{"formula": "Ru", "sg": "P63/mmc", "case": "Ti-Ti pair (Ti on Ru's site), 96-site supercell, 2.83 Å apart, on lattice sites 2.71 Å apart, sharing 4 host neighbours", "xc": "r2SCAN meta-GGA", "relaxation volume difference ΔΩ_rel (pair minus sum of isolated defects) [Å3]": 0.3, "largest shift in position of any host atom [angstrom]": 0.04, "Bader charge on Ti [e]": 1.39, "minimum Ti-Ru distance [angstrom]": 2.63, "distance of the titanium atom from its nominal lattice position [angstrom]": 0.06}
{"formula": "clean Mo(110)", "case": "reaction [O]* + MoCp2H2 → H* + [O]MoH(C5H5)2 (MoCp2H2 = bis(cyclopentadienyl)dihydridomolybdenum) at a full inhibitor layer of acetic acid (bound by AcOH → C2H3O* + O* + ½ H2; 3.9 per nm²), less one molecule per cell,, 10 Pa gas pressure, 1.54 nm² cell", "xc": "transition-state theory on rev-vdW-DF2//r2SCAN+rVV10", "remark": "not checked against measurements; a spectator ligand has slipped on or left its metal; from a constrained structure, not a true saddle; with estimated vibrations", "log10 of the net turnover frequency in s⁻¹ at 150 °C, neglecting competing reactions": -23.5, "log10 of the net turnover frequency in s⁻¹ at 250 °C, neglecting competing reactions": -18.0, "log10 of the net turnover frequency in s⁻¹ at 350 °C, neglecting competing reactions": -14.4}
{"formula": "β-Ga2O3(001) slab in vacuum (6 cation layers, bulk space group C2/m)", "case": "planes indexed in a 12.2 × 3.0 × 5.8 Å lattice, (2×1) surface mesh, loading of 1 NH3/37 Å² on each face", "xc": "r2SCAN+rVV10", "remark": "not checked against measurements", "mean surface M–(μ_4-O) bond distance [angstrom]": 2.01, "mean Bader charge of 4-coordinate oxygen at the surface [e]": -1.31, "mean surface M–(μ_2-OH) distance [angstrom]": 1.97, "average Bader charge on surface OH groups coordinated to 2 metal atoms [e]": -0.67}
{"formula": "Se-site Br in free-standing 1T-PtSe2 single layer", "xc": "r2SCAN+rVV10", "remark": "such values missed their lab check", "(1+/0) thermodynamic transition level above the valence band edge [eV]": 0.75, "donor ionization energy (1+/0) [eV]": 0.82, "absolute (+1/0) transition level (vacuum level = 0) [eV]": -5.20, "acceptor ionization energy (0/1-) [eV]": 1.65, "(0/1-) thermodynamic transition level below the conduction band edge [eV]": -0.07, "absolute (0/-1) transition level (vacuum level = 0) [eV]": -4.30}
{"formula": "the Σ33 (714)[11-2] symmetric tilt grain boundary in CsCl-type NiAl", "xc": "r2SCAN meta-GGA", "remark": "not checked against measurements", "interfacial work of separation [J/m²]": 3.04}
{"formula": "reaction of adsorbed N,N'-diisopropylacetamidinate with adsorbed CH3CH2OH to give adsorbed N,N'-diisopropylacetamidine and adsorbed CH3CH2O on Co(0001)", "case": "HiPr-amd: N,N'-diisopropylacetamidine, iPr-amd: N,N'-diisopropylacetamidinate", "xc": "r2SCAN+rVV10//rev-vdW-DF2", "remark": "not checked against measurements", "ΔE of reaction with adsorbates at infinite separation [eV]": -0.43}
{"formula": "Ni(iPr-amd) adsorbed on Ni-terminated δ-Ni2Si(100) (axes b < a < c)", "case": "iPr-amd: N,N'-diisopropylacetamidinate", "xc": "RPBE//rev-vdW-DF2", "remark": "the same calculation in rev-vdW-DF2 missed its lab check", "formation energy taking Ni(s), CH4(g), NH3(g) and H2(g) as the reference states [eV]": 8.54}
{"formula": "F-covered amorphous HfO2 (6.7 F atoms/nm²)", "case": "reaction Hf* + F* + SiH4(g) → HfH* + SiH3F(g) at a top Hf atom (originally bonded to 5 F and 1 O), surface unit cell of 1.19 nm²", "xc": "rev-vdW-DF2//r2SCAN+rVV10", "remark": "not checked against measurements; one patch of a glass that a learned potential made; the surface is metastable, as it has a lower form", "ligand-uptake reaction energy [eV]": 0.90}
{"formula": "gaseous Si(OH)(OSiH3)2(OC(O)(CH3))", "xc": "ωB97X-D3(BJ)", "electric dipole magnitude [D]": 2.15}
{"formula": "*Al(C2H5)3 → *Al(C2H5)2 + *C2H5 on the Al-terminated (110) facet of Al3Ti", "xc": "r2SCAN+rVV10//rev-vdW-DF2", "remark": "the same calculation in rev-vdW-DF2 missed its lab check; it probably has a faster way to split; no saddle, as the path falls straight to the products; a reactant or product has no intact minimum; further bonds break past the saddle", "energy of the highest point on the proposed path relative to the gas-phase reactant [eV]": -1.21}
{"formula": "gaseous GeH(NH2)3", "case": "name: triaminogermane", "xc": "ωB97M-V//ωB97X-D3(BJ)", "remark": "not checked against measurements", "vertical ionization potential [eV]": 9.28, "adiabatic ionization energy [eV]": 8.61}
{"formula": "SeEt2 adsorbed on bare Cu(111)", "case": "molecular adsorption, coverage 1.14 nm⁻²", "xc": "rev-vdW-DF2", "remark": "the same calculation in r2SCAN+rVV10 missed its lab check", "ΔE_ads (negative means binding) [eV]": -1.06}
{"formula": "O2 on clean Al(111)", "case": "coverage 0.91 per nm², reacted: split into 2 × O (on Al), 1 O-O bond opened", "xc": "r2SCAN+rVV10", "Φ(with adsorbate) − Φ(without adsorbate) [eV]": -0.08, "adsorbate magnetic moment, Hirshfeld spin analysis, magnitude [Bohr magnetons]": 0.00}
{"formula": "single Ti adatom on hydroxylated α-Al2O3(0001), with 15.3 bridging OH per nm²", "case": "surface reaction allowed", "xc": "DFT (PBEsol)", "remark": "the same calculation in r2SCAN+rVV10 missed its lab check; it reacts with the surface, and a lower structure may well be missing", "binding energy relative to the free atom (positive = bound) [eV]": 1.50}
{"formula": "α-cristobalite SiO2(101) with 4.9 single silanols per nm²", "case": "surface O atom (bonded to Si; accepting an H bond from N, accepting 2 H bonds from O; 0.3 Å below the adsorbate-free surface's top heavy atom) beside reacted N,N'-dimethyl-2,4-pentanediimine (enamine) (turned into C7H15N2 (with H from the slab, with no bond to the surface)), coverage 0.61 per nm²", "xc": "HSE06 ΔSCF on r2SCAN+rVV10 geometries", "remark": "its lab check passed, but had no case like this; other products may be lower", "O 1s BE (vs. E_vac of the adsorbate-free surface, one-point calibration to experiment) [eV]": 535.30, "ΔBE(O 1s) vs. the substrate peak [eV]": -2.65}
{"formula": "freestanding Hf0.5Zr0.5O2 membrane with (-111) faces and 6 cation layers, derived from the monoclinic P21/c polymorph", "case": "Hf and Zr alternating from plane to plane, clean and uncapped", "xc": "one-shot HSE06 on r2SCAN+rVV10 orbitals and geometries", "remark": "not checked against measurements; the k-mesh can miss a band edge", "E_vac − E_VBM averaged over both surfaces [eV]": 7.58, "mean electron affinity of the two faces [eV]": 2.44, "theoretical band gap Eg (counting any surface states) [eV]": 5.15}
{"formula": "Hf3As2", "sg": "Pnma", "case": "r2SCAN structure, axes b < c < a", "xc": "r2SCAN + spin-orbit coupling + Boltzmann transport with a constant mean free path", "remark": "the same calculation in r2SCAN missed its lab check", "295 K Hall concentration (unsigned, from the mean Hall coefficient) [×10²² cm⁻³]": 0.535, "μH(295 K) per nm of mean free path [cm2/V·s]": 3.25}
{"formula": "beta-Si3N4", "sg": "P63/m", "case": "B-B pair (B(Si)–B(Si)), charge -1, spin 1/2, about Cs symmetry, nucleus: N with 3 Si at 1.72 to 1.73 Å, 2.83 Å from the atom with the most spin, mean of 2 alike", "xc": "r2SCAN on HSE06 geometries", "¹⁴N nuclear quadrupole coupling constant [MHz]": -1.77, "integrated spin magnetization in the atom's Voronoi volume [electrons]": 0.058}
{"formula": "Si(110) with H termination away from the reaction site", "case": "reaction PH3(g) → PH2* + H* (dissociative adsorption; PH2 goes to the Si atom and H to the Ge atom) at two bonded surface atoms (bare Si and bare Ge), surface cell area 1.25 nm²", "xc": "r2SCAN+rVV10", "R(P-Si) in the transition-state geometry, new bond [angstrom]": 2.26, "R(H-Ge) in the transition-state geometry, new bond [angstrom]": 1.99, "transition-state interatomic distance of the P–H bond broken in the reaction [angstrom]": 1.63, "lower bound on ν_imag at the transition state [1/cm]": 880}
{"formula": "AlN(0001) with Al on-top site coverages θ(OH) = 0.75 and θ(H2O) = 0.25", "case": "band of the O-H stretch of hydrogen-bonded OH2 bonded to Al (the 3rd highest in wavenumber of 6 such; one mode per cell), 1.0 nm² supercell", "xc": "DFT (PBEsol)", "remark": "not checked against measurements; the slab has an unscreened polarization field", "surface-normal component of the infrared intensity per cell [km/mol]": 3.4}
{"formula": "In-O bond breaking by OH⁻(aq) in In2O3 modeled as an In(OH)2(H2O)-OIn(OH)2(H2O) cluster", "case": "explicit solvation by 3 extra waters, 1 molar etchant, hydrolytic mechanism", "xc": "PBE0-D3(BJ)/SMD//B3LYP-D4", "remark": "this method missed its lab check; includes the metal's uptake of water; the metal may hold too few waters; forms with a further bridge, which can be much lower, were left out", "Gibbs free energy of the reactant complex relative to the separated reactants at 25 °C [kJ/mol]": -50.1, "Gibbs free energy of activation for In–O bond cleavage at 25 °C relative to the separated reactants [kJ/mol]": -28.9, "ΔG(separated reactants → product complex) at 25 °C [kJ/mol]": -37.0}
{"formula": "gas-phase reaction GeCl3(OPh) → GeCl3 + OPh", "xc": "a collision-limit estimate on PBE0-D3(BJ)", "remark": "not checked against measurements", "upper bound on log10(k∞/s⁻¹) at 200 °C": -9.3, "upper bound on log10(k∞/s⁻¹) at 300 °C": -4.2, "upper bound on log10(k∞/s⁻¹) at 400 °C": -0.6}
{"formula": "second intermediate in the aqueous cleavage of the Si-O bond of Si(OH)2F-OSiH3 (a cluster model of SiO2) by acid hydrolysis with H3O⁺", "case": "3 further explicit waters, etchant at 1 mol/L, associative path; at this point: adduct", "xc": "ωB97M-V/SMD//B3LYP-D4", "Si-O WBO (bond to leaving group)": 0.37, "net atomic charge of the silicon centre from intrinsic atomic orbitals [e]": 1.94, "IAO-derived partial atomic charge on the O being displaced [e]": -0.83}
{"formula": "Hf0.5Zr0.5O2:Ge (Pca2₁, Ge on 6.25% of cation sites)", "case": "(111) growth plane, -1% biaxial strain, disorder represented by a single quasi-random Hf15Zr15Ge2O64 supercell", "xc": "r2SCAN+rVV10", "mean atomic charge of Ge from Bader analysis [e]": 2.52, "mean atomic charge of Hf from Bader analysis [e]": 2.73, "mean atomic charge of Zr from Bader analysis [e]": 2.69, "mean atomic charge of O from Bader analysis [e]": -1.35}